First-principles data

At the PET-OMAD-S (machine-learned potential) level, WV3Si2Ge2 in Pm (+4.5% shear strain between [010] and [100]) shows an energy difference ΔE with respect to the unstrained lattice of 0.421 meV per atom and a shear stress of 0.251 GPa. At the DFT (PBEsol) level, BaSb2O6 (barium metaantimonate) in P-31m (+2.4% biaxial strain in the (0001) plane) (remark: without LO-TO splitting) shows a highest Γ-point phonon frequency of 629 1/cm.